Calculations on In6Sb5N (P31m) (-1.2% biaxial strain in the (0001) plane) with DFT (r2SCAN) yield a computed band-gap energy of 0.00 eV.

With GW (G0W0@LDA), we obtain for InGaAlP3 (P3m1) (-2% biaxial strain in the (0001) plane) a computed band-gap energy of 1.76 eV.

Calculations on monoclinic CoPt2RuSi4 (Pm, No. 6) (pressure: 6 GPa) with SCAN yield a computed band-gap energy of 0.00 eV.

Calculations on ZrS2 (Pca21) with hybrid DFT (HSE06) yield a computed band-gap energy of 1.67 eV. Experimentally, ZrS2 (P-3m1) has a band gap of 1.7 eV.

With DFT-PBE, we obtain for trigonal Al2GaN6Y3 (P3m1, No. 156) a computed band-gap energy of 1.47 eV.

With DFT-PBEsol, we obtain for orthorhombic AlO3Y (Imma, No. 74) (uniaxial strain ε = -2.25% along [100]) a computed band-gap energy of 4.35 eV.

With HSE06@PBE, we obtain for GeSiO4 (P21) (+0.75% biaxial strain in the (001) plane) a computed band-gap energy of 5.90 eV.

Calculations on trigonal Al2In4P3Sb3 (P3m1, No. 156) with PBE0 yield a computed band-gap energy of 0.88 eV.

Calculations on cubic FeLa2S6Zr (Fm-3m, No. 225) with MS2 yield a computed band-gap energy of 0.68 eV.

Calculations on orthorhombic LiNa3S4Zn2 (Imm2, No. 44) (uniaxial strain ε = +0.8% along [100]) with DFT-PBE yield a computed band-gap energy of 1.58 eV.

With HSE06@PBE, we obtain for rhombohedral AlAsGaSb (R3m, No. 160) a computed band-gap energy of 1.01 eV.

Calculations on CrSi2-type Ge2Ta (-1.5% (10-10) biaxial strain) with DFT (r2SCAN) yield a computed band-gap energy of 0.00 eV. As measured, unstrained Ge2Ta (C40, P6222) has a band gap of 0 eV (a metal, no gap).

Calculations on YSc2AlN4 (P2/m) with DFT-PBEsol yield a computed band-gap energy of 0.16 eV.

Calculations on spherocobaltite (CCoO3) with DFT-PBEsol (remark: doubtful: the gap is so narrow that the bands may be crossed or inverted) yield a computed band-gap energy of 0.05 eV.

Calculations on an ultrathin sheet of InSe with HSE06@PBE yield a computed band-gap energy of 2.41 eV.

Calculations on hexagonal ordered Si0.25Ge0.75 (P-6m2, No. 187) with hybrid DFT (HSE06) yield a computed band-gap energy of 0.77 eV.